Formula, Symmetry, Theory, Remark, ω_max(Γ) [cm⁻¹]
ZrZn3, Pm-3m, DFT (r2SCAN), without LO-TO splitting, 223
SnSiO4, Cmmm, DFT-PBEsol, without LO-TO splitting, 826